1. BaMg₂LaFe intermetallic (P4/mmm), (001) plane strained biaxially by -2%: r2SCAN D(E) averaged from about 0.2 eV below to about 0.2 eV above EF 0.832 states/eV per atom, E_strained − E_unstrained 4.740 meV atom⁻¹, direction-averaged in-plane stress σip (positive for tension) -1.386 GPa
2. ZnMnCa₂O₂SeS (P3m1): r2SCAN electron band mass 4.26 m_e